Calculated properties

Task: estimate the DD-PBE0 on HSE06 geometries result for the Nb_Hf–Sr_Hf complex in monoclinic HfO2 (charge 0, spin 1/2, about C1 symmetry, nucleus: Hf with 7 O at 2.03 to 2.28 Å, 3.89 Å from the atom with the most spin) (remark: this charge is never the stable one; the isotropic part lacks core polarization).
Answer: Hf-177 isotropic HFCC 6.20 MHz and ¹⁷⁷Hf anisotropic hyperfine parameter b (A∥ = a + 2b) 3.10 MHz

Q: What does PBEsol on HSE06 geometries give for the Si_Hf–O_i complex in HfZrO4 in Pc (polar orthorhombic phase, Hf and Zr in alternate (001) planes, charge -1, spin 1/2, about C1 symmetry, nucleus: Hf with 7 O at 2.04 to 2.22 Å, 3.42 Å from the atom with the most spin) (remark: this charge is never the stable one; the isotropic part lacks core polarization)?
A: The Hf-177 isotropic HFCC is -8.58 MHz and the ¹⁷⁷Hf anisotropic hyperfine parameter b (A∥ = a + 2b) is 1.37 MHz.

Task: estimate the PBEsol on HSE06 geometries result for the B_Al–Hf_Al complex in AlN (charge 0, spin 1/2, about C1 symmetry, nucleus: Hf with 5 N at 2.06 to 2.82 Å, part of the defect and with the most spin) (remark: hardly checked against measurements for such a metal; the orbital term is left out, and may be large; the isotropic part lacks core polarization).
Answer: Hf-177 isotropic HFCC 65.6 MHz and ¹⁷⁷Hf anisotropic hyperfine parameter b (A∥ = a + 2b) 10.8 MHz

Task: estimate the PBEsol on HSE06 geometries result for the Hf_Zr–La_Zr complex in m-ZrO2 (charge 0, spin 1/2, about C1 symmetry, nucleus: Hf with 7 O at 2.02 to 2.50 Å, part of the defect, 2.04 Å from the atom with the most spin) (remark: a lower, rearranged state exists; the isotropic part lacks core polarization).
Answer: Hf-177 isotropic HFCC -14.0 MHz and ¹⁷⁷Hf anisotropic hyperfine parameter b (A∥ = a + 2b) -0.60 MHz

Task: estimate the DD-PBE0 on HSE06 geometries result for the Al_Si–F_O complex in tetragonal HfSiO4 in I41/amd (charge -1, spin 1/2, about Cs symmetry, nucleus: Hf with 7 O at 2.14 to 2.32 Å and 1 F at 2.23 Å, with the most spin) (remark: hardly checked against measurements for such a metal; this charge is never the stable one; the orbital term is left out, and may be large; the isotropic part lacks core polarization).
Answer: Hf-177 isotropic HFCC -148 MHz and ¹⁷⁷Hf anisotropic hyperfine parameter b (A∥ = a + 2b) -20.4 MHz